amorphous mixed oxide of indium, gallium and zinc in the atomic proportions 3:2:1, Ga atom (bonded to 4 O; 3.27 Å from the defect) at an O vacancy with one H 2.8 Å away (charge -1; as H on metal; the missing O was bonded to 4 In; the metals nearest to the vacant site are In at 1.7 Å, In at 2.0 Å, In at 2.2 Å, In at 2.4 Å and Ga at 3.4 Å)
functional: r²SCAN
remark: not checked against measurements; a learned potential made the glass; it may ionize in a larger cell; metals trap two of the electrons, and in HSE06 such forms are almost never as stable as charge +1; without the cell's charged background, about 0.2 eV higher per unit of positive charge; with the core hole its sign may differ
Ga 1s binding energy shift without final-state effects, relative to the Ga average in the defect-free film: -0.26 eV
defect-induced initial-state shift in the Ga 1s binding energy of the same atom: -0.02 eV